Within r2SCAN+rVV10 on rev-vdW-DF2 geometries, an ordered monolayer of the alkene C8H3F5 (Si-H* + R-CH=CH2 → Si-CH2CH2R*, R = pentafluorophenyl) on Si(111), with one H on each top Si atom (remark: not checked against measurements; a small difference, which magnifies errors) is found to have an energy change per molecule added on taking the packing density from 2.61 to 3.13 per nm² (negative if energy is released) of -2.4 eV and an energy change per molecule added on taking the packing density from 3.13 to 3.91 per nm² (negative if energy is released) of -2.5 eV.
A hydroxyl's H at interstitial H (charge -1; with two electrons trapped on metals) in a-InGaO (In:Ga = 3:1) was studied in r²SCAN (remark: such values missed their lab check, which had only other elements; a learned potential made the glass; most sites may ionize in a larger cell; some sites aren't minima in HSE06; some sites include a lasting rearrangement of the glass; most sites are probably less stable than at charge +1), where its ⟨abs(C_Q)⟩ of ²H over 9 sites whose O is bonded to 3 In equals 0.201 MHz and its ²H quadrupole coupling e²qQ/h (C_Q), average magnitude over the 4 sites with the H-bearing O bonded to 1 In and 1 Ga equals 0.211 MHz.
Within HSE06//r2SCAN+rVV10, the reaction O(surface) + H2S(g) → S(surface) + H2O(g) on initially bare rutile GeO2(110), after replacing 5.6 O per nm² by S (cell area 1.07 nm²) (remark: not checked against measurements; a rebuilt layer, which a real surface needn't reach; sensitive to the slab's thickness) is found to have an integral reaction energy at this coverage, averaged from zero coverage of 0.00 eV and a mean energy change of the reaction on going from 3.7 nm⁻² to this coverage of -0.18 eV.
Within HSE06-D3(BJ)//r2SCAN+rVV10 with a CCSD(T) cluster correction, the etch step (*O)3SiF + HF(g) + NH3(g) → (*O)2SiF2 + *OH + NH3(g) (HF breaking the Si-O back bond, with NH3 as the proton's relay) on α-quartz SiO2(10-10) with 7.6 × 10¹⁴ vicinal silanols cm⁻² (in-plane cell area of 1.31 nm²) (remark: not checked against measurements; a better way to the gas may need less; the reference surface relaxed to a lower form) is found to have a desorption energy of the gas-phase product of 0.30 eV.
Within DD-PBE0, F_O in amorphous Ga-Zn oxide (Ga:Zn = 1:2) (O site originally coordinated by two Ga at 1.86 and 1.88 Å and one Zn at 1.96 Å) (remark: a learned potential made the glass; not checked against measurements; one site in one model) is found to have a Fermi level, counted upwards from the conduction band minimum, at which the ion takes two electrons and parts into a neutral O vacancy and a distant ion (charge +1) of -0.33 eV.
rock-salt GaN co-doped with 6.25 at.% Zn and 2.08 at.% W (cation basis) (0 GPa, Ga44Zn3WN48 quasirandom supercell, single configuration) was studied in GGA-PBEsol (remark: not checked against measurements), where its lattice parameter a equals 4.233 Å.
Within ωB97M-V with measured sublimation enthalpies, the reaction Rh(hfac)(CO)2(g) + 5/2 O2(g) → Rh(s) + 5/2 CF2O(g) + 2 CO2(g) + 5/2 CO(g) + HF(g) (hfac: hexafluoroacetylacetonate) (remark: this method missed its lab check) is found to have a heat of reaction at 298 K (ΔH) of -10.25 eV.
The reaction 1/2 I2(g) → I(surface) on initially clean InP(110) after adsorption of 8.2 I atoms per nm² (cell area 1.47 nm²) was studied in HSE06//r2SCAN+rVV10 (remark: r2SCAN+rVV10 missed its lab check on metals; a rebuilt layer, which a real surface needn't reach), where its integral reaction energy at this coverage, averaged from zero coverage equals -0.95 eV and its mean energy change of the reaction on going from 5.4 nm⁻² to this coverage equals -0.63 eV.
Within HSE, the phosphorus–phosphorus complex (P_Si–P_Si) in sinoite (Si2N2O) (charge +1, spin 1/2, about C1 symmetry, nucleus: N with 1 P at 1.67 Å and 2 Si at 1.75 to 1.76 Å, 1.67 Å from the atom with the most spin) (remark: this charge is never the stable one) is found to have an isotropic hyperfine parameter A_iso of ¹⁴N of 26.1 MHz, a ¹⁴N anisotropic hyperfine constant b (A∥ = a + 2b) of 4.46 MHz, a ¹⁴N quadrupole coupling constant e²qQ/h of -2.86 MHz, a η of 0.69, a net spin within the atom's Voronoi cell of 0.082 electrons and a PAW-sphere s spin population of the atom of 0.009 electrons.
Within r2SCAN with semicore states, an O atom (bonded to 1 In, 1 Ga and 2 Zn at 1.88 to 2.38 Å) in In-Ga-Zn oxide (amorphous, 3:2:1 metal atomic ratio) (pristine, quenched model 6) (remark: such values missed their lab check; a learned potential made the glass) is found to have a ¹⁷O C_Q of -3.09 MHz.
Within HSE, interstitial O near the a-HfO2/a-InGaZnO4 interface (0.8 Å deep in amorphous HfO2 measured from interface 2, 0 state with 1 Hf, 1 In and 1 O neighbours, -2 state with 3 Hf and 1 In neighbours) (remark: one site in one model; not converged with the cell's size; this method missed its lab check) is found to have a 0/-2 trap level above the valence band edge of amorphous InGaZnO4 of 2.22 eV, a depth of the (0/-2) defect level below the conduction band edge of amorphous InGaZnO4 of 0.40 eV, a 0/-2 trap level above the valence band edge of amorphous HfO2 of 1.71 eV and a depth of the (0/-2) defect level below the conduction band edge of amorphous HfO2 of 3.84 eV.
Within r2SCAN on r2SCAN+rVV10 geometries, a C atom (in CH3Cl2Si; bonded to 3 H and Si) of reacted SiMeCl3 (split into CH3Cl2Si (on Si and Ti) and Cl (on Ti)) on bare C54-phase TiSi2(001) (adsorbed at an areal density of 0.64/nm²) (remark: the thin slab distorts; the surface is metastable, as it has a lower form; other products may be lower; a charge-transfer final state, so the main line may lie higher) is found to have a q_Bader(C) with the core hole (hole charge included) of -1.40 e and a screening electrons gained by the adsorbate with the core hole (Bader count, which overstates charge transfer) of 0.52.
Within r2SCAN with a full core hole, an O atom (neighbours Zn at 1.97 Å (which has 4 O), Zn at 2.04 Å (4 O), Zn at 2.11 Å (4 O), In at 2.11 Å (5 O)) in amorphous In-Zn oxide (In:Zn = 1:5) (defect-free, quenched sample 2, 1 eV broadening, energy scale calibrated to ZnO's measured peak) (remark: not checked against measurements; a learned potential made the glass) is found to have a maximum cross-section σ_max of the 1st of 3 O K-edge absorption peaks of 1.05 Mb, a maximum cross-section σ_max of O K-edge absorption peak 2 of 3 of 1.03 Mb and an O K-edge XANES peak cross-section (peak 3 of 3) of 0.46 Mb.
the gas-phase adduct of Ru(CO)4 with H2S preceding oxidative addition to form RuH(SH)(CO)4 (singlet spin state) was studied in ωB97X-D3(BJ), where its scissile S–H bond distance equals 1.34 Å, its S-H Mayer bond order (bond broken by the reaction) equals 0.95, its r(Ru–S) for the bond made in the reaction equals 2.43 Å, its ruthenium-sulfur bond order from Mayer analysis for the bond that the reaction forms equals 0.65, its r(Ru–H) for the bond made in the reaction equals 3.13 Å and its ruthenium-hydrogen bond order from Mayer analysis for the bond that the reaction forms equals 0.00.
Within DD-RSH-CAM, the silicon interstitial (Si_i) in ordered Sc0.125Al0.875N (space group No. 8) (alloy with ordered site occupancies) (remark: a lower state may be missing; this method missed its lab check) is found to have a lowest thermodynamically stable charge state of -2 e.
Within RPBE on rescaled r2SCAN geometries, one oxygen atom introduced into the amorphous Ti60Ni40 structure (in one cell, at the highest saddle of the easiest endless path, with nearby atoms Ti 1.90, Ni 1.97, Ti 1.99, Ti 2.07 Å away, without zero-point energy) (remark: not checked against measurements; for H in metallic glasses such barriers are mostly above the measured ones; a learned potential made the glass) is found to have an overall activation barrier per atom for permeation from triplet O2 in the gas phase of -2.89 eV and an activation barrier for diffusion of 2.13 eV.
Within harmonic transition-state theory on rev-vdW-DF2, the reaction TaCl5* → TaCl4* + Cl* on Si-terminated TaSi2(10-12) precovered with 11.8 Si per nm² (1.53 nm² cell) (remark: this method missed its lab check on clean surfaces' barriers; may be too fast, as any rise to the separated fragments isn't counted) is found to have a base-10 logarithm of the reactive sticking coefficient at 300 °C of 0.0.
Reacted hexafluorobutadiene (turned into C4HF6 (with H from the slab, on Hf and O)) on hydroxylated monoclinic HfO2(001) surface (7.6 bridging OH/nm²) (adsorbed at an areal density of 0.95/nm²) was studied in r2SCAN on r2SCAN+rVV10 geometries (remark: other products may be lower), where its adsorbate-induced VL shift vs. the surface before adsorption equals 0.00 eV.
Ge–Ge oxidation by H2O2(aq) in the GeH2(GeH3)-GeH3 cluster model of Ge (1 extra explicit H2O, 1 M etchant, one-step oxidation) was studied in r2SCAN-D4/SMD//B3LYP-D4 (remark: this method missed its lab check), where its G(reactant complex) − G(separated reactants) at 25 °C equals 29.4 kJ mol⁻¹, its Gibbs energy of the transition state relative to the separated reactants (2 Ge-O bonds form, Ge-Ge breaks and O-O breaks, 25 °C) equals 154.2 kJ mol⁻¹ and its free energy of the product complex with respect to the isolated reactants at 25 °C equals -321.8 kJ mol⁻¹.
The hydrogen interstitial (H_i) in hexagonal La2O3 (space group No. 164) (charge -1, D3d symmetry, local vibrational mode: the 2nd highest of 3) was studied in r²SCAN, where its harmonic frequency shift on replacing the defect's hydrogen with deuterium equals -148.9 cm^-1 and its ν(H)/ν(D) (harmonic, H → D at the defect) equals 1.250.
N on B's site next to interstitial H in h-BN (space group P63/mmc) (at the measured lattice, charge 0, spin 1/2, about Cs symmetry, nucleus: N with 1 N at 1.40 Å and 2 B at 1.44 to 1.48 Å, 1.4 Å from the atom with the most spin, mean of 2 alike) was studied in DD-PBE0 on HSE06 geometries, where its isotropic hyperfine parameter A_iso of ¹⁴N equals -1.62 MHz, its ¹⁴N anisotropic hyperfine constant b (A∥ = a + 2b) equals 3.70 MHz, its ¹⁴N quadrupole coupling constant e²qQ/h equals 3.74 MHz and its net spin within the atom's Voronoi cell equals 0.063 electrons.
An O atom (bonded to 1 Si at 1.62 Å and 1 Al at 1.70 Å with an angle of 136°; bonded to the added Al; at the Si/SiO2 interface at the channel's upper face) at a Si dangling bond (backed by two Si and one O) with Al in place of the Si (charge 0; 0.7 Å into the Si from the Si/SiO2 interface at the channel's upper face) in a stack of HfO2 on Si(001) with an interfacial SiO2 layer was studied in HSE06 ΔSCF (remark: atoms' shifts narrowly missed their lab check; one small model of the interface), where its O 1s core-electron binding energy (CEBE) minus its mean inside the amorphous SiO2 on the channel's top face without the defect equals -1.65 eV.
An H atom (neighbours Zn at 1.73 Å (which has 3 O), In at 1.97 Å (5 O); nearest O at 2.64 and 2.91 Å) at interstitial H (charge -1; as H on metal; nearest metals Zn at 1.7 Å, In at 2.0 Å, In at 2.8 Å, Zn at 3.1 Å and Ga at 3.4 Å) in In-Ga-Zn oxide (amorphous, 1:1:2 metal atomic ratio) was studied in HSE06 on r2SCAN geometries (remark: such values missed their lab check, which had only other elements; a learned potential made the glass; usually not the lowest form at this charge), where its ²H quadrupolar coupling constant (C_Q) equals 0.063 MHz and its quadrupole asymmetry parameter η equals 0.18.
A phosphorus monovacancy (V_P) in zinc-blende GaP (total magnetization (μB): 0 for q = +1, 1 for q = 0) was studied in r²SCAN (remark: one charge is never the lowest (negative U); one vibration describes it poorly; such values missed their lab check), where its Huang-Rhys parameter for charge state +1, from the relaxed geometry of charge state 0 equals 41, its ħω_eff, charge state q = +1, along the +1/0 configuration coordinate equals 10 meV, its Huang-Rhys parameter for charge state 0, from the relaxed geometry of charge state +1 equals 39, its ħω_eff, charge state q = 0, along the +1/0 configuration coordinate equals 10 meV and its full width at half maximum of the emission band at 0 K for hole capture at charge 0 equals 0.14 eV.